When a parallel bilayer of Bi2Se3 sliding from AbCaB CaBcA to AbCaB AbCaB stacking (bottom-up stacking notation, uppercase anions) is calculated with r²SCAN+rVV10 (remark: not checked against measurements), the interlayer binding energy (in AbCaB CaBcA stacking) is 18.11 meV/Å², the sliding barrier (out of AbCaB CaBcA stacking) is 34.48 meV per unit cell, the sliding barrier per area (out of AbCaB CaBcA stacking) is 2.338 meV/Å², the sliding barrier (out of AbCaB AbCaB stacking) is 14.33 meV per unit cell and the peak interlayer shear stress (out of AbCaB CaBcA stacking) is 472 MPa.

We ran rev-vdW-DF2 on a 5-layer stack of BN in Ab Bc Ab Bc Ca stacking (bottom-up stacking notation, uppercase anions) (remark: not checked against measurements; this method probably binds layers somewhat too strongly) and found that its binding energy per interface between layers is 21.32 meV Å⁻².

When AbbA/CaaC/AccA/CbbC-stacked 4-layer GaSe (bottom-up stacking notation, uppercase anions) is calculated with rev-vdW-DF2 (remark: not checked against measurements; sensitive to the choice of valence shells), the binding energy per interface between layers is 15.58 meV Å⁻².

We ran r²SCAN+rVV10 on a heterostructure of monolayer SnS2 on polar monolayer CuGaP2Se6 ((√3×√3)R30° on (1×1), polar layer strained to fit, with SnS2 on its Cu-free face and its dipole pointing away from that face) (remark: not checked against measurements) and found that its layer-layer binding energy is 15.70 meV Å⁻², its interlayer separation measured between the facing planes of atoms is 3.190 angstrom, its voltage of the top-side vacuum with respect to the bottom-side vacuum is -0.454 V and its areal density of electrons transferred from the polar layer to SnS2 is 3.77 ×10¹² cm⁻².

When a heterostructure of monolayer BN on polar monolayer CuInP2Se6 ((√7×√7)R19° on (1×1), polar layer strained to fit, with BN on its Cu-free face and its dipole pointing away from that face) is calculated with rev-vdW-DF2 (remark: not checked against measurements; sensitive to the choice of valence shells), the layer-layer binding energy is 15.07 meV Å⁻² and the interlayer separation measured between the facing planes of atoms is 3.450 angstrom.

When a bilayer of GaSe-type GaInS2 (S-Ga-In-S from the bottom) on SnS2 sliding from AbC AbbA to AbC BccB stacking (bottom-up stacking notation, uppercase anions, strained into a commensurate 1×1 cell) is calculated with LDA (remark: not checked against measurements; the LDA lacks long-range dispersion), the interlayer binding energy (in AbC AbbA stacking) is 10.03 meV/Å².

We ran rev-vdW-DF2 on a stack of MoS2, MoS2 and WS2 (bottom to top) in AbA BcB CbC stacking (sites lettered from the bottom, anions in capitals, strained to a common lattice) (remark: not checked against measurements; this method probably binds layers somewhat too strongly) and found that its binding energy per interface between layers is 22.72 meV Å⁻².

When a SnSSe (Se-Sn-S from the bottom) on ZrS2 bilayer sliding from AbC AcB to AbC BaC stacking (bottom-up stacking notation, uppercase anions, strained into a commensurate 1×1 cell) is calculated with optB86b-vdW (remark: not checked against measurements; sensitive to the choice of valence shells), the E_bind in the AbC AcB configuration is 21.26 meV Å⁻², the sliding barrier out of AbC AcB stacking is 21.65 meV per unit cell, the sliding barrier per area out of AbC AcB stacking is 1.826 meV Å⁻², the sliding barrier out of AbC BaC stacking is 5.54 meV per unit cell and the peak interlayer shear stress out of AbC AcB stacking is 367 MPa.

When an antiparallel bilayer of GaS sliding from AbbA BaaB to AbbA CbbC stacking (bottom-up stacking notation, uppercase anions) is calculated with optB86b-vdW (remark: not checked against measurements; this method probably binds layers somewhat too strongly), the interlayer binding energy (in AbbA CbbC stacking) is 19.06 meV/Å², the energy barrier for layer sliding from AbbA CbbC stacking is 13.30 meV per unit cell, the sliding barrier per area (out of AbbA CbbC stacking) is 1.191 meV/Å² and the ΔE_slide out of AbbA BaaB stacking is 12.86 meV per unit cell.

When a 5-layer stack of H-MoTe2 in AbA BcB AbA CaC AbA stacking (sites lettered from the bottom, anions in capitals) is calculated with rev-vdW-DF2 (remark: not checked against measurements; sensitive to the choice of valence shells), the binding energy per interface between layers is 22.83 meV Å⁻².

We ran rev-vdW-DF2 on a bilayer of GaSe-type In2SSe (S-In-In-Se from the bottom) sliding from AbbA BaaB to AbbA CbbC stacking (bottom-up stacking notation, uppercase anions) (remark: not checked against measurements; sensitive to the choice of valence shells) and found that its interlayer binding energy (in AbbA CbbC stacking) is 15.97 meV/Å², its energy barrier for layer sliding from AbbA CbbC stacking is 22.16 meV per unit cell, its sliding barrier per area (out of AbbA CbbC stacking) is 1.634 meV/Å², its ΔE_slide out of AbbA BaaB stacking is 15.79 meV per unit cell and its peak interlayer shear stress (out of AbbA CbbC stacking) is 363 MPa.

We ran optB86b-vdW on an antiparallel bilayer of MoS2 sliding from AbA BaB to AbA CbC stacking (bottom-up stacking notation, uppercase anions) (remark: not checked against measurements; this method probably binds layers somewhat too strongly) and found that its interlayer binding energy per unit area in the AbA BaB configuration is 25.15 meV Å⁻², its activation barrier E_a for lateral sliding from the AbA BaB stacking order is 21.46 meV per unit cell, its interlayer sliding barrier per unit area starting from the AbA BaB configuration is 2.480 meV Å⁻² and its energy barrier to leaving the AbA CbC stacking order by sliding is 5.89 meV per unit cell.

We ran rev-vdW-DF2 on monolayer HfS2 on a polar monolayer of α-In2Se3-type Ga2S3 (1×1 on 1×1 cells, the polar layer strained to fit, the polar layer's dipole away from HfS2, which lies on its sixfold side) (remark: not checked against measurements; this method probably binds layers somewhat too strongly) and found that its layer-layer binding energy is 18.42 meV Å⁻².

When a single HfSe2 sheet on a polar monolayer In2Te3 substrate of the α-In2Se3 structure type (30°-twisted 2×2-on-√3×√3 heterostructure, misfit strain in the polar layer, its octahedral side in contact, its dipole directed away from HfSe2) is calculated with optB86b-vdW (remark: not checked against measurements; sensitive to the choice of valence shells), the layer-layer binding energy is 17.60 meV Å⁻² and the interlayer separation measured between the facing planes of atoms is 3.390 angstrom.

We ran optB86b-vdW on a 3-layer stack of MoSi2N4 in AbBcBbA BcCaCcB CbBaBbC stacking (bottom-up stacking notation, uppercase anions) (remark: not checked against measurements; this method probably binds layers somewhat too strongly) and found that its binding energy per interface between layers is 28.12 meV Å⁻².

When the AcBbA BcCaB to AcBbA CaAbC sliding transition in a bilayer of α-In2Se3-type Al2Te3 with the fourfold sides facing (bottom-up stacking notation, uppercase anions) is calculated with optB86b-vdW (remark: not checked against measurements; sensitive to the choice of valence shells), the layer-layer binding energy is 18.60 meV Å⁻² and the interlayer shear strength is 285 MPa.